Computed values

Q: What does HSE06 (partly with r2SCAN force constants) + T-matrix and Boltzmann transport give for a Ce atom occupying a Zn lattice site in ZnInGaO₄ (space group R3m, No. 160) (orientationally averaged, ordered configuration, 1×10²⁰ cm⁻³ defects in the +2 charge state, without scattering by free carriers) (remark: the same calculation in r2SCAN missed its lab check on dopants that give free carriers; the defect's scattering is probably a little low; the real, disordered material conducts heat much less well; probably a little high, from the phonon mesh)?
A: The phonon thermal conductivity degradation (T = 300 K) is 39 % and the increase in inverse thermal conductivity at 300 K is 26 m K/kW.